According to HSE06+SOC, n-type conduction in molybdenum sulfide selenide [P-6m2, No. 187] has a thermopower at 600 K for a doping level of 1e+18 cm⁻³ of -581 μV K⁻¹, a thermopower at 600 K for a doping level of 1e+19 cm⁻³ of -383 μV K⁻¹, a thermopower at 600 K for a doping level of 1e+20 cm⁻³ of -186 μV K⁻¹ and a thermopower at 600 K for a doping level of 1e+21 cm⁻³ of -43 μV K⁻¹.
According to r2SCAN+SOC, holes in K2CaV2O7 [P-1] (remark: The holes are so heavy that they may hop rather than move in bands, which the calculation assumes) has a thermopower at 600 K for a doping level of 1e+18 cm⁻³ of 767 μV K⁻¹, a thermopower at 600 K for a doping level of 1e+19 cm⁻³ of 569 μV K⁻¹, a thermopower at 600 K for a doping level of 1e+20 cm⁻³ of 370 μV K⁻¹ and a thermopower at 600 K for a doping level of 1e+21 cm⁻³ of 171 μV K⁻¹.
At the HSE06+SOC level, p-type carriers in AgRh(SO4)2 [C2/m, No. 12] shows a thermopower at 600 K for a doping level of 1e+18 cm⁻³ of 751 μV K⁻¹, a thermopower at 600 K for a doping level of 1e+19 cm⁻³ of 553 μV K⁻¹, a thermopower at 600 K for a doping level of 1e+20 cm⁻³ of 355 μV K⁻¹ and a thermopower at 600 K for a doping level of 1e+21 cm⁻³ of 160 μV K⁻¹.
According to HSE06+SOC, n-type conduction in Ca2P2Se6 [P21/c, No. 14] has a thermopower at 600 K for a doping level of 1e+18 cm⁻³ of -712 μV K⁻¹, a thermopower at 600 K for a doping level of 1e+19 cm⁻³ of -514 μV K⁻¹, a thermopower at 600 K for a doping level of 1e+20 cm⁻³ of -318 μV K⁻¹ and a thermopower at 600 K for a doping level of 1e+21 cm⁻³ of -133 μV K⁻¹.
At the r2SCAN+SOC level, n-type conduction in GeAs2Se4 [R-3m, No. 166] (remark: The undoped crystal's own electrons and holes change the coefficient by 10 μV/K or more up to 10¹⁸ per cm³ at 600 K and up to 10¹⁹ at 900 K, and the second set's often at heavier doping and lower temperature too. Those values hang on the gap, and on giving electrons and holes the same relaxation time. r2SCAN usually makes a gap too narrow. HSE06 gives these bands a gap of 0.75 eV) shows a thermopower at 600 K for a doping level of 1e+18 cm⁻³ of -454 μV K⁻¹, a thermopower at 600 K for a doping level of 1e+19 cm⁻³ of -369 μV K⁻¹, a thermopower at 600 K for a doping level of 1e+20 cm⁻³ of -194 μV K⁻¹ and a thermopower at 600 K for a doping level of 1e+21 cm⁻³ of -104 μV K⁻¹.
According to HSE06+SOC, n-type conduction in aluminum thiophosphate [P-42c, No. 112] has a thermopower at 600 K for a doping level of 1e+18 cm⁻³ of -623 μV K⁻¹, a thermopower at 600 K for a doping level of 1e+19 cm⁻³ of -425 μV K⁻¹, a thermopower at 600 K for a doping level of 1e+20 cm⁻³ of -233 μV K⁻¹ and a thermopower at 600 K for a doping level of 1e+21 cm⁻³ of -84 μV K⁻¹.
At the DFT-HSE06 level, holes in Hf7TiO16 [P-1] shows a thermopower at 600 K for a doping level of 1e+18 cm⁻³ of 738 μV K⁻¹, a thermopower at 600 K for a doping level of 1e+19 cm⁻³ of 540 μV K⁻¹, a thermopower at 600 K for a doping level of 1e+20 cm⁻³ of 342 μV K⁻¹ and a thermopower at 600 K for a doping level of 1e+21 cm⁻³ of 144 μV K⁻¹.
At the HSE06+SOC level, p-type carriers in Y3AgO6 [P-1, No. 2] shows a thermopower at 600 K for a doping level of 1e+18 cm⁻³ of 754 μV K⁻¹, a thermopower at 600 K for a doping level of 1e+19 cm⁻³ of 555 μV K⁻¹, a thermopower at 600 K for a doping level of 1e+20 cm⁻³ of 357 μV K⁻¹ and a thermopower at 600 K for a doping level of 1e+21 cm⁻³ of 157 μV K⁻¹.